Calculated properties

Formula, Symmetry, System, Theory, Remark, Surface energy [J/m²]
TaRuB, Pmma, (211) surface, DFT-r2SCAN, -, 3.08
(0001) 211 MAX phase chromium aluminum carbide surface, -, -, DFT-r2SCAN, -, 2.44
(100) A15 Ta₃Au surface, "Pm3̄n, cubic", -, r²SCAN+rVV10, -, 2.90
(110) Zr₅Au₃ surface, "P4/mmm, tetragonal", -, DFT-r2SCAN, perhaps lowered by a distortion, 1.58
(012) RbAlI₃ surface, "P2₁/c, monoclinic", -, r²SCAN+rVV10, -, 0.17
Sm2RhAl4Ge2, I4/mmm, (001) surface, DFT-r2SCAN, -, 0.93
(010) La₄Ge₃Sb surface, "Cmmm, orthorhombic", -, DFT-r2SCAN, -, 0.65
Ca2Au6Sb, P-3, (11-20) surface, DFT-r2SCAN, -, 0.68
(110) Zr₈O₃N₂ surface, "C2/m, monoclinic", -, DFT-r2SCAN, -, 1.85
Li3Mg5PbBi3, R3m, (0001) surface, DFT-r2SCAN, may be polar, 0.41
Zr2Si, I4/mcm, (101) surface, DFT-r2SCAN, -, 2.10
(011) sodium tantalum oxide surface, "Pnma, orthorhombic", -, DFT-r2SCAN, -, 0.32
(210) PtSi₂ surface, "Fm3̄m, cubic", -, DFT-r2SCAN, -, 1.02
(103) Ir₂NbAl surface, "P4/mmm, tetragonal", -, DFT-r2SCAN, -, 2.65
(201̄) Cu₄Al₄MoO₄(SO₄)₇ surface, "Cm, monoclinic", -, DFT-r2SCAN, -, 0.44
(101̄4) Ti₅N₄ surface, "P3̄m1, trigonal", -, DFT-r2SCAN, -, 1.81
(211) BaSrZrSnO₆ surface, "F4̄3m, cubic", -, DFT-r2SCAN, -, 1.50
(102) W₂MoMn₃B₄ surface, "Amm2, orthorhombic", -, DFT-r2SCAN, -, 3.11
HoRh2Si2, I4/mmm, (001) surface, DFT-r2SCAN, -, 1.71
(101) Ba₁₁In₆O₃ surface, "I4/mcm, tetragonal", -, DFT-r2SCAN, -, 0.54
(010) Ag₂BeSiSe₄ surface, "Pc, monoclinic", -, DFT-r2SCAN, -, 0.20
HfWRe, Imma, (103) surface, DFT-r2SCAN, -, 3.23
(110) BaMn₂V₂O₈ surface, "I4₁/acd, tetragonal", -, r²SCAN+U, -, 0.90
(101̄4) Hf₄BN₂ surface, "R3̄m, rhombohedral", -, DFT-PBEsol, -, 2.29